Formula & Case & Functional & Remark & Bond length O-Si [Å] & Bond length O-Ru (to the adsorbate) [Å] \\
\hline
OH-terminated α-cristobalite SiO2(101) bearing 4.9 single Si–OH groups per square nanometer & surface O atom (bonded to Si, and to Ru of the adsorbate; 0.4 Å below the adsorbate-free surface's top heavy atom) beside the adsorbed product of the step O-Ru(C5H5)* + HCOOH → O-Ru(O2CH)* + CpH (earlier: RuCp2 binds at O-H and loses Cp as CpH), adsorbed at an areal density of 0.61/nm² & r2SCAN+rVV10 & the product may have lower forms & 1.61 & 1.95 \\